DFT results

When the (311) surface of L12 NbRu3 [Pm-3m] (3.5 Å film) is calculated with DFT-PBEsol, the specific surface energy is 3.24 J m⁻².

We ran PET-OMat-S (machine-learned potential) on GaAl$_{3}$BAs$_{5}$(010) [Imm2] (t$_{film}$ = 7.7 Å) and found that its specific surface energy is 0.64 J m⁻².

We ran DFT-r2SCAN on antifluorite magnesium germanide(110) [Fm-3m] (t$_{film}$ = 9.0 Å) and found that its specific surface energy is 0.86 J m⁻².

When K$_{2}$Li$_{3}$Br$_{5}$(010) [C2/m] (t$_{film}$ = 8.4 Å) is calculated with DFT-HSE06, the specific surface energy is 0.18 J m⁻².